DFT results

| crystal | system | method | remark | result |
|---|---|---|---|---|
| free-standing (100) slab of polar orthorhombic (Pca21) HfO$_{2}$ with 6 cation layers | polar c axis, 1 NH substituting for O per face in a 25 Å² surface cell | PBEsol on r²SCAN+rVV10 geometries | not checked against measurements | γ$_{surf}$ (mean of both faces, relative to the crystal and free NH3 and H2O at 0 K) 2.2 J m-2; excess energy over the bulk monoclinic (P21/c) polymorph and free NH$_{3}$ and H$_{2}$O molecules at 0 K 649.3 meV per cation; energy of the parent bulk crystal relative to the bulk monoclinic (P21/c) phase 60.0 meV per cation; E(products) − E(reactants) per O replaced by NH when the bare slab reacts with NH$_{3}$ and liberates H$_{2}$O 0.961 eV |
| a free-standing (010) film of 6 cation layers cut from monoclinic (P21/c) ZrO2 | with 2 × (O replaced by NH) on each face per 27 Å² cell | r²SCAN on r²SCAN+rVV10 geometries | not checked against measurements | γ$_{surf}$ (mean of both faces, relative to the crystal and free NH3 and H2O at 0 K) 2.7 J m-2; excess energy over the bulk monoclinic (P21/c) polymorph and free NH$_{3}$ and H$_{2}$O molecules at 0 K 759.8 meV per cation; E(products) − E(reactants) per O replaced by NH when the bare slab reacts with NH$_{3}$ and liberates H$_{2}$O 1.119 eV |
| free-standing (111) slab of polar orthorhombic (Pca21) Hf$_{0.5}$Zr$_{0.5}$O$_{2}$ with 2 cation layers | polarization along c, alternating Hf and Zr planes, 1×2 supercell, 1 O²⁻ moved from the negative to the positive surface per 91 Å² cell | r²SCAN on r²SCAN+rVV10 geometries | not checked against measurements; it may have no barrier to the lower form; only metastable | γ$_{surf}$ (mean of both faces) 1.5 J m-2; energy with respect to the bulk monoclinic (P21/c) phase 1135.1 meV per cation; formation energy per surface charge pair, referenced to the bare film (negative values are favorable) 2.558 eV; vacuum level on the side the polarization points toward minus that on the opposite side 0.41 eV |